DFT results

formula & case & method & ionization energy [eV] \\
\hline
gallium(II) sulfide & In$_{Ga}$ center in a sheet, 1/18 substitution & DFT-LDA & 6.28 \\